According to PET-MAD-S 1.6 (machine-learned potential), In2GaSb3 in P3m1 has an incompressibility of 44 GPa.
According to DFT (LDA), PbGeO2 in Cm has a me* of 0.48 m0.
At the GFN1-xTB (tight binding) level, ordered Sn0.25Si0.75 in R3m (+1.5% uniaxial strain along [11-20]) shows an E_strained − E_unstrained of 1.452 meV per atom and a σ_uniaxial (tensile > 0) of 1.300 GPa.
According to PBE+U, CsNi4F13 in I-4 has an average volume per atom of 17 Å³/atom.
According to PET-OMat-S (machine-learned potential), CuPt-ordered InGaAs2 in R3m (+1.6% biaxial strain in the (0001) plane) has an E_strained − E_unstrained of 4.724 meV per atom and a ⟨σ∥⟩ (tension positive) of 1.742 GPa.
Experiment gives unstrained CsPbF3 (Pm-3m) a density of 6 g/cm³. According to DFT-PBEsol, cubic CsPbF3 in Pm-3m (-1.5% uniaxial strain along [001]) has a calculated density of 6.004 g/cm³, an avg. NN distance rNN of 2.585 Å, a distance from lead to the closest atom in its first coordination shell of 2.366 Å, a longest Pb bond length in the first coordination shell of 2.409 Å and a ⟨ε⊥⟩ of 0.278 %.
At the DFT-PBE level, MnGa in P4/mmm (on the lattice of TiGa) (remark: without LO-TO splitting) shows a highest phonon wavenumber at q = 0 (without LO–TO splitting) of 201 cm^-1.
At the HSE06@PBE level, HfSnO4 in Cmmm shows a calculated band gap of 3.9 eV.